Computed values

Crystal  Space group  System  Functional  Surface energy [J m-2]
KZn(HPO4)(H2PO4)·H2O  No. 2  (100) surface, outermost layer H, subsurface O (out of HO2), HO (out of HO2) and HO  DFT-r2SCAN  0.58